Calculated properties

With r2SCAN, we obtain for ilmenite-type LiAsO3 (space group R-3) (at 300 K) a median group velocity vg of the heat carriers in the most thermally resistive direction of 2.8 km/s and a median phonon scattering time for heat-carrying modes in the direction of poorest heat conduction of 14 ps. Calculations on CsNdZnTe3 (space group Cmcm) (at 300 K) with r2SCAN+rVV10 yield a median group velocity vg of the heat carriers in the most thermally resistive direction of 0.80 km/s and a median phonon scattering time for heat-carrying modes in the direction of poorest heat conduction of 13 ps. With r2SCAN+rVV10, we obtain for GeS (space group P2_1/m) (at a temperature of 600 K) a median group speed of heat-carrying modes in the direction of best heat conduction of 2.0 km/s and a median τ of heat-carrying phonons along the κ_max direction of 2.9 ps. With r2SCAN+rVV10, we obtain for MgSiS3 (space group P2_1/m) (at a temperature of 300 K) a median group speed of heat-carrying modes in the direction of best heat conduction of 3.0 km/s and a median τ of heat-carrying phonons along the κ_max direction of 7.2 ps. With r2SCAN+U, we obtain for LaMoO4 (space group Cmcm) (at a temperature of 600 K) a median group velocity vg of the heat carriers in the most thermally resistive direction of 1.8 km/s and a median phonon scattering time for heat-carrying modes in the direction of poorest heat conduction of 3.3 ps. With r2SCAN+U, we obtain for Fr2Ti2O5 (space group C2/m) (at a temperature of 300 K) a median group velocity vg of the heat carriers in the most thermally resistive direction of 1.3 km/s and a median phonon scattering time for heat-carrying modes in the direction of poorest heat conduction of 14 ps. Calculations on β-GaS (at a temperature of 300 K) with r2SCAN+rVV10 yield a median group velocity vg of the heat carriers in the most thermally resistive direction of 1.5 km/s and a median phonon scattering time for heat-carrying modes in the direction of poorest heat conduction of 73 ps. With r2SCAN, we obtain for Sr2MnZrS5 (space group Cmc2_1) (at a temperature of 600 K) a median group speed of heat-carrying modes in the direction of best heat conduction of 1.5 km/s and a median τ of heat-carrying phonons along the κ_max direction of 1.5 ps. With r2SCAN, we obtain for SrLu2O4 (space group Pnma) (at a temperature of 600 K) a median group velocity vg of the heat carriers in the most thermally resistive direction of 2.0 km/s and a median phonon scattering time for heat-carrying modes in the direction of poorest heat conduction of 9.5 ps. With r2SCAN+rVV10, we obtain for Mn2PS6 (space group P-31m) (at a temperature of 600 K) a median group speed of heat-carrying modes in the direction of best heat conduction of 3.2 km/s and a median τ of heat-carrying phonons along the κ_max direction of 6.9 ps. Calculations on MgCdTe2 (space group Amm2) (at a temperature of 300 K) with r2SCAN+rVV10 yield a median group velocity vg of the heat carriers in the most thermally resistive direction of 0.87 km/s and a median phonon scattering time for heat-carrying modes in the direction of poorest heat conduction of 54 ps. With r2SCAN, we obtain for RbCuO2 (space group Cmcm) (at a temperature of 300 K) a median group speed of heat-carrying modes in the direction of best heat conduction of 4.1 km/s and a median τ of heat-carrying phonons along the κ_max direction of 1.3 ps. Calculations on Rb2NaAlAs2 (space group Ibam) (at a temperature of 300 K) with r2SCAN+rVV10 yield a median group speed of heat-carrying modes in the direction of best heat conduction of 1.6 km/s and a median τ of heat-carrying phonons along the κ_max direction of 9.8 ps. With r2SCAN+rVV10, we obtain for γ-GaSe (space group R3m) (at a temperature of 600 K) a median group speed of heat-carrying modes in the direction of best heat conduction of 1.9 km/s and a median τ of heat-carrying phonons along the κ_max direction of 20 ps. With r2SCAN+rVV10, we obtain for WSe2 (space group P-6m2) (at a temperature of 600 K) a median group velocity vg of the heat carriers in the most thermally resistive direction of 1.3 km/s and a median phonon scattering time for heat-carrying modes in the direction of poorest heat conduction of 120 ps. With r2SCAN+rVV10, we obtain for Mo2Te3Se (space group P3m1) (at a temperature of 300 K) a median group speed of heat-carrying modes in the direction of best heat conduction of 2.0 km/s and a median τ of heat-carrying phonons along the κ_max direction of 32 ps. Calculations on CrMoS4 (space group P-6m2) (at a temperature of 300 K) with r2SCAN+rVV10 yield a median group velocity vg of the heat carriers in the most thermally resistive direction of 1.8 km/s and a median phonon scattering time for heat-carrying modes in the direction of poorest heat conduction of 82 ps. With r2SCAN, we obtain for BaHo2O4 (space group Pnma) (at 300 K) a median group velocity vg of the heat carriers in the most thermally resistive direction of 2.1 km/s and a median phonon scattering time for heat-carrying modes in the direction of poorest heat conduction of 25 ps. With r2SCAN+U+rVV10, we obtain for Ti3SeCl7 (space group P3) (at 300 K) a median group speed of heat-carrying modes in the direction of best heat conduction of 1.9 km/s and a median τ of heat-carrying phonons along the κ_max direction of 10 ps. With r2SCAN+rVV10, we obtain for BiSb3Se6 (space group P2_1/m) (at a temperature of 300 K) a median group velocity vg of the heat carriers in the most thermally resistive direction of 0.53 km/s and a median phonon scattering time for heat-carrying modes in the direction of poorest heat conduction of 3.1 ps. With r2SCAN, we obtain for epsilon-Ag2V4O11 (space group C2/m) (at 300 K) a median group velocity vg of the heat carriers in the most thermally resistive direction of 1.4 km/s and a median phonon scattering time for heat-carrying modes in the direction of poorest heat conduction of 3.4 ps. Calculations on BiGaO3 (space group Pmc2_1) (at a temperature of 300 K) with r2SCAN yield a median group speed of heat-carrying modes in the direction of best heat conduction of 2.2 km/s and a median τ of heat-carrying phonons along the κ_max direction of 5.9 ps. Calculations on alpha-ZrNBr (at a temperature of 300 K) with r2SCAN+rVV10 yield a median group velocity vg of the heat carriers in the most thermally resistive direction of 1.5 km/s and a median phonon scattering time for heat-carrying modes in the direction of poorest heat conduction of 29 ps. With r2SCAN, we obtain for AgRu(PO4)2 (space group C2/m) (at a temperature of 600 K) a median group velocity vg of the heat carriers in the most thermally resistive direction of 1.3 km/s and a median phonon scattering time for heat-carrying modes in the direction of poorest heat conduction of 1.1 ps.